Calculated properties

[BLYP] HgCr2S4 (#141), antimony atom occupying a mercury lattice site, 1 in every 4 substituted: net μ_spin per cell = 23.22 μB, highest spin magnetic moment among all atomic sites = 2.767 μB
[DFT-PBE] SnSiC2 (#186), bismuth atom occupying a tin lattice site, with 12.5% bismuth (remark: doubtful: the moment doesn't fit the electron count, so bands are partly filled on this k-mesh): net μ_spin per cell = 0.562 μB, highest spin magnetic moment among all atomic sites = 0.137 μB
[DFT (LDA)] Tl5RbCl5Br (Pmmm), neutral Cl vacancy (site 1 of 3), 24-atom cell (remark: doubtful): net μ_spin per cell = 0.000 μB, highest spin magnetic moment among all atomic sites = 0.000 μB
[DFT-PBE] GeSi2N4 (Pm), C substituting for N (site 4 of 8), 12.5% C: net μ_spin per cell = 1 μB, highest spin magnetic moment among all atomic sites = 0.792 μB
[DFT (r2SCAN)] KNa4Cl5 (C2/m), Cd substituting for Na (site 1 of 2), 1 in 12: net μ_spin per cell = 1 μB, highest spin magnetic moment among all atomic sites = 0.369 μB
[DFT-PBEsol] rutile MnF2 (#136), neutral manganese vacancy, simulation box of 24 atoms (remark: doubtful: the moment doesn't fit the electron count, so bands are partly filled on this k-mesh): net μ_spin per cell = 3.928 μB, highest spin magnetic moment among all atomic sites = 4.053 μB
[PW91] cubic BaZrO3 (#221), neutral barium vacancy, simulation box of 40 atoms (remark: doubtful: the moment doesn't fit the electron count, so bands are partly filled on this k-mesh): net μ_spin per cell = 0.972 μB, highest spin magnetic moment among all atomic sites = 0.044 μB
[DFT-PBE] ScGe2NbO8 (I-4), neutral Ge vacancy (site 1 of 2), 24-atom cell: net μ_spin per cell = 4 μB, highest spin magnetic moment among all atomic sites = 0.572 μB
[DFT-PBEsol] Li2TaNbO6 (#146), titanium atom occupying a niobium lattice site, 1 in every 4 substituted: net μ_spin per cell = 0.998 μB, highest spin magnetic moment among all atomic sites = 0.101 μB
[PBE+D3(BJ)] Cs2SiSe3 (#12), aluminum atom occupying a silicon lattice site, with 25% aluminum (remark: doubtful): net μ_spin per cell = 0.000 μB, highest spin magnetic moment among all atomic sites = 0.000 μB
[optB88-vdW] ZnZrI6 (#146), neutral hydrogen in an interstitial position, simulation box of 32 atoms: net μ_spin per cell = 0.980 μB, highest spin magnetic moment among all atomic sites = 0.262 μB
[DFT-PBE] GeSn3O8 (#10), neutral tin vacancy (site 1 of 2), simulation box of 48 atoms (remark: doubtful: the moment doesn't fit the electron count, so bands are partly filled on this k-mesh): net μ_spin per cell = 3.886 μB, highest spin magnetic moment among all atomic sites = 0.411 μB
[DFT (LDA)] WMoO6 (#11), nitrogen atom occupying an oxygen lattice site (site 2 of 6), with 8.33% nitrogen (remark: doubtful): net μ_spin per cell = 0.144 μB, highest spin magnetic moment among all atomic sites = 0.070 μB
[DFT (r2SCAN)] Al2O3 (#160), zinc atom occupying an aluminum lattice site (6-fold site), 1 in every 14 substituted: net μ_spin per cell = 1 μB, highest spin magnetic moment among all atomic sites = 0.119 μB
[DFT (LDA)] Hf3ZrO8 (#1), phosphorus atom occupying an oxygen lattice site (site 8 of 8), 1 in every 16 substituted: net μ_spin per cell = 1 μB, highest spin magnetic moment among all atomic sites = 0.299 μB
[PBE+rVV10L] Al3GaN4 (#221), sulfur atom occupying a nitrogen lattice site (next to 6 Al), 1 in every 16 substituted (remark: doubtful): net μ_spin per cell = 0.338 μB, highest spin magnetic moment among all atomic sites = 0.018 μB
[DFT (LDA)] Ba2AlTaO6 (#123), neutral tantalum vacancy, simulation box of 40 atoms: net μ_spin per cell = 5 μB, highest spin magnetic moment among all atomic sites = 0.552 μB
[DFT (r2SCAN)] HfTiO4 (#13), bismuth atom occupying a titanium lattice site, with 25% bismuth: net μ_spin per cell = 1 μB, highest spin magnetic moment among all atomic sites = 0.135 μB
[PBE+D3] defect chalcopyrite CdGa2S4 (#82), neutral gallium vacancy (site 2 of 2), simulation box of 35 atoms: net μ_spin per cell = 3 μB, highest spin magnetic moment among all atomic sites = 0.593 μB
[DFT-PBE] WCrGe2Si2 (#38), nickel atom occupying a silicon lattice site (next to 3 Cr, 5 Ge and 2 W), 1 in every 12 substituted (remark: doubtful): net μ_spin per cell = 1.143 μB
[rSCAN] Al2B3N5 (R3m), neutral Al vacancy (site 2 of 2), 40-atom cell (remark: doubtful: the moment doesn't fit the electron count, so bands are partly filled on this k-mesh): net μ_spin per cell = 1.25 μB, highest spin magnetic moment among all atomic sites = 0.304 μB
[DFT-PBEsol] HfTi3O8 (#12), neutral oxygen vacancy (site 3 of 3), simulation box of 36 atoms (remark: doubtful: the moment doesn't fit the electron count, so bands are partly filled on this k-mesh): net μ_spin per cell = 1.817 μB, highest spin magnetic moment among all atomic sites = 0.236 μB
[DFT (LDA)] ScIn3O6 (#146), calcium atom occupying a scandium lattice site, 1 in every 4 substituted: net μ_spin per cell = 0.975 μB, highest spin magnetic moment among all atomic sites = 0.080 μB
[DFT-PBE] β-Si3N4 (P63/m), neutral N vacancy (site 2 of 2), 28-atom cell: net μ_spin per cell = 1 μB, highest spin magnetic moment among all atomic sites = 0.109 μB